Task: estimate the TASK result for W$_{4}$As$_{2}$Se$_{11}$ (P3).
Answer: calculated electronic band gap 1.73 eV

Q: What does DFT-PBEsol give for the (201) surface of La2Si2N4S (P21)?
A: The γ$_{surf}$ is 1.09 J m⁻².

Task: estimate the DFT-r2SCAN result for Y$_{11}$Fe$_{12}$C$_{18}$ (Pmm2).
Answer: atomic volume 12.8 Å³ per atom

Task: estimate the DFT-r2SCAN result for Nd$_{2}$BeBO$_{2}$ (Immm).
Answer: atomic volume 15.1 Å³ per atom

Task: estimate the r2SCAN+rVV10 result for RhIrSe$_{3}$ (R3c).
Answer: formation energy per atom -0.41 eV per atom

Task: estimate the r2SCAN+U result for ZrWO$_{5}$ (Pmmn).
Answer: formation energy per atom -2.76 eV per atom

Task: estimate the DFT-r2SCAN result for the (010) surface of hafnium(IV) oxide (HfO$_{2}$) (Pmn2$_{1}$).
Answer: VBM depth below vacuum 8.13 eV

Task: estimate the rev-vdW-DF2 result for Os$_{2}$NBr$_{8}$ (C2/m).
Answer: mass density 5.36 g/cm^3, decomposition energy (negative if stable) 14 meV per atom and density of states at the Fermi level 0.52 per eV per atom

Q: What does r2SCAN+rVV10 give for K$_{8}$CdZn$_{7}$As$_{8}$ (P-6m2)?
A: The mass density is 3.92 g/cm^3 and the cohesion energy is 2.45 eV per atom.

Task: estimate the DFT-r2SCAN result for Rb$_{3}$Zn$_{4}$As$_{4}$Br (Amm2).
Answer: magnetic moment 0.00 μ_B/atom

Task: estimate the Boltzmann equation in PET-MAD, on a structure that the potential relaxed and DFT didn't result for GeSi2N4 (P21/m) (temperature: 300).
Answer: mean lattice thermal conductivity κ$_{L}$ at 300 K (BTE, machine learning potential) 90.13 W/(m K), κ$_{L}$ along the highest-κ$_{L}$ direction (BTE, MLIP, 300 K) 151.12 W/(m K), lattice thermal conductivity along the least conductive direction at 300 K (BTE, machine-learned potential) 52.35 W/(m K), ratio of largest to smallest principal lattice thermal conductivity at 300 K from the phonon Boltzmann equation with a machine-learnt potential 2.89, mean lattice contribution to the thermal conductivity at 300 K with all elements monoisotopic (Boltzmann equation, machine-learnt potential) 100.87 W/(m K) and average phonon linewidth as a percentage of frequency at 300 K from a BTE calculation with a machine learning potential (MLP) 0.20 %

Q: What does r2SCAN+rVV10 give for Zn$_{3}$AsI$_{3}$ (Pmm2)?
A: The K$_{0}$ is 30 GPa.

Task: estimate the DFT-r2SCAN result for PbTiTeO$_{6}$ (Pna2$_{1}$).
Answer: formation energy per atom -1.91 eV per atom

Q: What does DFT-r2SCAN give for BeAl2C2 (I-42d)?
A: The magnetic moment is 0.00 μ_B/atom.

Task: estimate the DFT-PBEsol result for Nb$_{2}$MoSe (P4/nmm).
Answer: atomic volume 17.6 Å³ per atom

Task: estimate the r2SCAN+U result for CuBe$_{4}$CoO$_{6}$ (P-3m1) (temperature: 300).
Answer: phonon thermal conductivity in the c direction at 300 K from the BTE with r2SCAN+U force constants 44.20 W/(m K)